With SCAN+rVV10, we obtain for LaPt12B6 in R-3m a density of states N(E) averaged over approximately E_F ± 0.4 eV of 0.368 states/eV per atom. Calculations on RhSn2 in Pnma (applied [001]–[100] shear of +5.4%) with r2SCAN yield a density of states N(E) averaged over approximately E_F ± 0.4 eV of 0.446 states/eV per atom, an energy relative to the unstrained structure of 7.760 meV per atom and a shear stress τ of 2.173 GPa. With r2SCAN, we obtain for LaZnHfAs3 in P2_1/m ([001] axis strained uniaxially by +1.2%) a density of states N(E) averaged over approximately E_F ± 0.4 eV of 0.111 states/eV per atom, an energy relative to the unstrained structure of 0.892 meV per atom and a σ_uniaxial (tensile > 0) of 1.004 GPa. With r²SCAN-L, we obtain for Zr6Co4AgAu in I4/mmm a density of states N(E) averaged over approximately E_F ± 0.4 eV of 1.152 states/eV per atom. With r2SCAN, we obtain for Al3B4N6As in R3m (+1.6% biaxial strain in the (0001) plane, other dimensions held) a density of states N(E) averaged over approximately E_F ± 0.4 eV of 0.047 states/eV per atom, an energy relative to the unstrained structure of 7.517 meV per atom and an average of the two in-plane principal stresses (tension taken as positive) of 8.330 GPa. Calculations on HfMo3Cr2N6 in P3m1 with rSCAN yield a density of states N(E) averaged over approximately E_F ± 0.4 eV of 0.557 states/eV per atom. Calculations on TiNbSi4 in C2/m with HSE06 yield a density of states N(E) averaged over approximately E_F ± 0.4 eV of 0.314 states/eV per atom. With PBEsol, we obtain for ZrTiB2 in P2_1/c (using the TiVB2 cell parameters) a density of states N(E) averaged over approximately E_F ± 0.4 eV of 0.513 states/eV per atom. With rev-vdW-DF2, we obtain for SnTiPtSe6 in P-31m a density of states N(E) averaged over approximately E_F ± 0.4 eV of 0.338 states/eV per atom and an energy relative to the ordered P312 structure of -51.95 meV per atom. Calculations on TaNb6WC4 in P3m1 (external pressure of 2 GPa) with LDA yield a density of states N(E) averaged over approximately E_F ± 0.4 eV of 0.454 states/eV per atom. With BEEF-vdW, we obtain for Sn5Pb4Si3 in P3m1 (+3% (11-20) biaxial strain) a density of states N(E) averaged over approximately E_F ± 0.4 eV of 0.285 states/eV per atom. Calculations on ZrVN2 in P3m1 (-1% (0001) biaxial strain) with LDA yield a density of states N(E) averaged over approximately E_F ± 0.4 eV of 0.622 states/eV per atom.